Ag5Au3Al6 [Amm2, #38]; DFT (PBEsol) (remark: doubtful: the cell and its end members may not have kept one structure); mixing enthalpy with respect to I4/mmm Au4Al3 and I4/mmm Ag4Al3 -5.197 meV/atom